{"formula": "monoclinic Ru2Cu3Al5", "sg": "C2/m, no. 12", "xc": "r2SCAN", "volume [Å³/atom]": 14.0}